First-principles data

LiGaS2 in Pna21, (100) surface, 9.8 Å film; DFT (LDA); ionisation energy 6.25 eV
2H-tantalum(IV) sulfide, nanosheet, 4 monolayers; vdW-DF-C09; energy of cleavage 0.54 J m⁻²
HfSnO4 in P21/c, (0 0 1) slab, slab thickness = 8.0 Å; DFT-r2SCAN; avg. NN distance rNN 2.002 angstrom; slab thickness d between the centres of the outermost atoms 6.848 angstrom; shortest interatomic distance 1.938 angstrom
InCu3O2 in P2, (1 0 0) slab, slab thickness = 13.7 Å; DFT-PBE; γ_surf 0.41 J m⁻²